compound & space group & case & method & result \\
\hline
La2YScO6 & P21/c & holes & r²SCAN+SOC & maximum PF/τ at 300 K 18 ×10¹⁰ W/(m K² s); maximum PF/τ at 600 K 24 ×10¹⁰ W/(m K² s); maximum PF/τ at 900 K 25 ×10¹⁰ W/(m K² s) \\
ScSeS & P-1 & - & r²SCAN shifted to the HSE06 gap & α_dir(589 nm) 7.7 per μm \\